Within LDA + Kubo-Greenwood on PBEsol geometries, randomly placed interstitial O atoms in CoAl (Pm-3m) (11.8 per 100 lattice sites, begun with parallel moments, atoms at rest, averaged over directions) (remark: not checked against measurements; the interstitials may not be on their most stable site; another site could change it twofold or more; not fully relaxed) is found to have a residual resistivity ρ_↑ of the spin channel parallel to the initial magnetic moments of 400 micro-ohm cm and a single-spin-channel residual resistivity ρ_0 (spin antiparallel to the initial magnetisation) of 420 micro-ohm cm.